{"formula": "AlSc2YN4", "sg": "R-3m, no. 166", "case": "neutral Al-on-Sc antisite defect (Al_Sc), 32-atom supercell, referenced to the pure elements", "xc": "HSE06", "remark": "doubtful: it includes the strain energy of another functional's geometry", "energy of formation [eV]": 2.40}
{"formula": "NpOI", "sg": "P4/nmm", "case": "Te substituting for I, 1 in 8", "xc": "HSE06+D3(BJ)", "remark": "doubtful: it includes the strain energy of another functional's geometry", "substitution energy E_sub [eV]": -1.14}
{"formula": "Mg2Rh", "sg": "Cmcm", "xc": "HSE06", "remark": "doubtful: it includes the strain energy of another functional's geometry", "formation energy [eV/atom]": -0.50}
{"formula": "MnFe2Si", "sg": "Fm-3m", "case": "Li substituting for Fe, 1 in 16", "xc": "PBEsol+DMFT", "maximum dynamically screened moment of a d shell in the paramagnetic state [Bohr magnetons]": 2.870, "largest instantaneous d-shell magnetic moment [Bohr magnetons]": 3.170}
{"formula": "Sb6S2Se2Te5", "sg": "P-1, no. 2", "xc": "HSE06+D3(BJ)", "remark": "doubtful", "DOS near EF (about ±0.4 eV) [states/eV per atom]": 0.031}
{"formula": "BaPd2SnSb", "sg": "P4/nmm", "case": "neutral Sn vacancy, 30-atom cell", "xc": "r²SCAN", "DOS near EF (about ±0.4 eV) [states/eV per atom]": 0.570}
{"formula": "Hf2TaS4Te2", "sg": "P3m1", "case": "V substituting for Ta, 1 in 4", "xc": "r2SCAN+D3(BJ)", "DOS near EF (about ±0.4 eV) [states/eV per atom]": 0.270, "spin polarization near the Fermi level [%]": 9.83, "total spin moment per cell [Bohr magnetons]": 2.989, "maximum local spin moment [Bohr magnetons]": 2.161}
{"formula": "HfZr3S4Se4", "sg": "P1", "xc": "HSE06+D3(BJ)", "theoretical largest energy gap near the Fermi level [eV]": 0.890, "theoretical E_gap (HOMO-LUMO) [eV]": 0.890}
{"formula": "(010)-oriented Zn4CdSe3Te2 surface", "sg": "Imm2, no. 44", "case": "t_film = 4.2 Å", "xc": "PBEsol", "electron affinity (EA) [eV]": 3.47}
{"formula": "Mo2Zn3O9", "sg": "P21/m, no. 11", "case": "Bi atom occupying a Mo lattice site (Bi_Mo) (site 2 of 2), 1/4 substitution", "xc": "r2SCAN+rVV10", "remark": "doubtful: it includes the strain energy of another functional's geometry", "substitution energy E_sub [eV]": 7.73}
{"formula": "Hf2SnS5Se", "sg": "P3m1", "case": "Te substituting for Se, 1 in 4", "xc": "HSE06+D3(BJ)", "remark": "doubtful: it includes the strain energy of another functional's geometry", "substitution energy E_sub [eV]": 1.01}
{"formula": "Zr5HfN3", "sg": "Cmmm, no. 65", "case": "neutral Zr monovacancy (V_Zr) (site 3 of 4), 36 atoms per supercell", "xc": "r2SCAN+SOC", "DOS near EF (about ±0.4 eV) [states/eV per atom]": 0.526}
{"formula": "SnPbLa2O6", "sg": "R3, no. 146", "xc": "PBEsol", "CBM effective mass [m₀]": 1.58}
{"formula": "(10-10)-oriented CoIrTa surface", "sg": "P63/mmc, no. 194", "case": "t_film = 14.6 Å", "xc": "HSE06", "DOS near EF (about ±0.2 eV) [states/eV per atom]": 0.398}
{"formula": "Al2In2BAs2P3", "sg": "Cm, no. 8", "xc": "PBEsol", "formation energy [eV/atom]": -0.21}
{"formula": "NiO2", "case": "F substituting for O in a sheet, 1 in 24", "xc": "HISS", "remark": "doubtful: the cell's symmetry or starting geometry may have kept it from a lower structure", "electron affinity (EA) [eV]": 7.40}
{"formula": "Rb2PdF2Cl2", "sg": "Cmmm", "case": "neutral Pd interstitial, 28-atom cell", "xc": "HSE06", "remark": "doubtful: the run may have ended in a false, metastable or unconverged electronic or spin state", "theoretical largest energy gap near the Fermi level [eV]": 0.577, "theoretical E_gap (HOMO-LUMO) [eV]": 0.000, "total spin moment per cell [Bohr magnetons]": 2, "maximum local spin moment [Bohr magnetons]": 0.703}
{"formula": "(110)-oriented PdLa3 surface", "sg": "Cmcm, no. 63", "case": "t_film = 7.3 Å", "xc": "r2SCAN+SOC", "work function Φ [eV]": 2.75}
{"formula": "VRbBr3", "case": "(10-10)-oriented slab, ca. 13 Å thick, outermost rubidium exchanged for cesium", "xc": "HSE06", "net magnetization [Bohr magnetons per atom]": 0.60}
{"formula": "CuPt2SrSi2", "sg": "P-3m1, no. 164", "xc": "r²SCAN", "formation energy [eV/atom]": -0.79}
{"formula": "Ga8N7P", "sg": "Cm", "case": "neutral Ga vacancy (site 5 of 6), 32-atom cell", "xc": "DD-r2SCANH", "remark": "doubtful: the moment doesn't fit the electron count, so bands are partly filled on this k-mesh", "theoretical largest energy gap near the Fermi level [eV]": 1.181, "theoretical E_gap (HOMO-LUMO) [eV]": 0.000, "total spin moment per cell [Bohr magnetons]": 2, "maximum local spin moment [Bohr magnetons]": 0.498}
{"formula": "(100)-oriented ZrPdAs2 surface", "sg": "P4/nmm, no. 129", "case": "t_film = 7.7 Å", "xc": "r²SCAN", "γ_surf [J m⁻²]": 1.28}
{"formula": "ReCrRh6As8", "sg": "Cm, no. 8", "xc": "r²SCAN", "DOS near EF (about ±0.4 eV) [states/eV per atom]": 0.376, "spin polarization near the Fermi level [%]": -11.64, "maximum local spin moment [Bohr magnetons]": 2.428}
{"formula": "LaRuNiAs2", "sg": "P4/nmm", "xc": "r2SCAN-L", "theoretical Eg [eV]": 0.00}
{"formula": "CoNiCu6", "sg": "R3m", "xc": "PET-OMat-S (machine-learned potential)", "remark": "without LO-TO splitting", "highest phonon wavenumber at q = 0 (without LO–TO splitting) [1/cm]": 282}
{"formula": "Ni7CoGe4", "sg": "Pm, no. 6", "case": "neutral Ni monovacancy (V_Ni) (site 3 of 7), 24 atoms per supercell", "xc": "r²SCAN", "DOS near EF (about ±0.4 eV) [states/eV per atom]": 0.494}
{"formula": "(001)-oriented Ni3Pt4Ta2 surface", "sg": "C2/m, no. 12", "case": "t_film = 22.6 Å", "xc": "SG4", "theoretical Eg [eV]": 0.00}
{"formula": "RuCs2F2I3Br", "sg": "Fmm2, no. 42", "xc": "HSE06", "maximum local spin moment [Bohr magnetons]": 1.735}
{"formula": "TlMgF3 fluoroperovskite", "case": "neutral Tl self-interstitial (Tl_i), 40 atoms per supercell", "xc": "PBE0", "theoretical largest energy gap near the Fermi level [eV]": 0.676, "theoretical E_gap (HOMO-LUMO) [eV]": 0.000}
{"formula": "AlRhZrMg", "sg": "F-43m, no. 216", "case": "Si atom occupying an Al lattice site (Si_Al), 1/8 substitution", "xc": "r2SCAN+SOC", "substitution energy E_sub [eV]": 0.84}
{"formula": "Na2LiRhCl6", "sg": "R3", "case": "neutral Rh interstitial, 30-atom cell", "xc": "PBEsol+DMFT", "maximum dynamically screened moment of a d shell in the paramagnetic state [Bohr magnetons]": 1.740, "largest instantaneous d-shell magnetic moment [Bohr magnetons]": 1.830}
{"formula": "Ta3Nb5", "sg": "P4/mmm", "xc": "MACE-MPA-0 (machine-learned potential)", "Hill shear modulus [GPa]": 10.79, "Young's modulus (Voigt–Reuss–Hill average) [GPa]": 31.70, "stiffness matrix element C11 [GPa]": 227.9, "stiffness matrix element C12 [GPa]": 139.1, "stiffness matrix element C13 [GPa]": 139.2, "stiffness matrix element C33 [GPa]": 235.5}